According to HSE06, PdPtGe (space group P6₃mc, no. 186) has a formation energy from the elements of -0.62 eV per atom.

At the PET-MAD-S 1.6 (machine-learned potential) level, Al₂Sn₂Se₃S (space group Fmm2, no. 42) shows a formation energy from the elements of -0.73 eV per atom.

According to PBEsol, Co₄AlInGaGe (space group Pmm2, no. 25) has a formation energy from the elements of -0.21 eV per atom.

According to PBEsol, Ca₂MnN₂ (space group C2/m, no. 12) (remark: not the ground state) has a formation energy from the elements of -0.86 eV per atom.